Calculated properties

- gas-phase reaction Cr(CO)5(CNMe) → Cr(CO)4(CNMe) + CO, CNMe: methyl isocyanide: PBE0-D3(BJ) Cr-C distance to the leaving ligand in the reactant 1.884 Å, total Wiberg-Mayer bond order to the leaving ligand 0.78, relaxed force constant of the bond that breaks 246 N/m, Bader charge on the leaving ligand in the reactant -0.22 e, electronic dissociation energy to unrelaxed fragments 199 kJ/mol